Simulation summary

- non-crystalline InGaZnO₄, O atom (bonded to 1 In and 3 Zn; 3.80 Å from the defect) at an O vacancy (charge 0; the missing O was bonded to 3 In and 1 Ga; nearest metals In at 1.8 Å, In at 2.0 Å, In at 2.2 Å, Ga at 2.4 Å and Ga at 3.3 Å): r2SCAN (remark: such values missed their lab check; a learned potential made the glass; the sign means little, as η is near 1) quadrupole coupling C_Q of ¹⁷O -1.35 MHz, field-gradient asymmetry η 0.94
- hydroxylated wurtzite ZnO(0001), with 5.6 bridging OH per nm², O atom (in ClMoO2; bonded to Mo) of the adsorbed product of the step O-H* + MoO2Cl2 → O-MoO2Cl* + HCl, coverage 0.92 per nm²: r²SCAN+rVV10 (remark: the slab has an unscreened polarization field; the product may have lower forms) bond length O-Mo 1.69 Å, height above the adsorbate-free surface's top heavy atom 3.0 Å